First-principles data

Within LAK on r2SCAN geometries, a Ga atom (bonded to 5 O; 2.90 Å from the defect) at interstitial H (charge -1; as a hydroxyl; nearest metals Ga at 2.3 Å, Ga at 2.6 Å, In at 2.9 Å, Ga at 2.9 Å and Zn at 3.0 Å) in InGaZnO4 (amorphous, quench rate = 270 K/ps) (remark: such values missed their lab check; a learned potential made the glass; metals trap two of the electrons, and in HSE06 such forms are almost never as stable as charge +1; includes a lasting rearrangement of the glass) is found to have a ⁷¹Ga QCC (C_Q) of 18.9 MHz.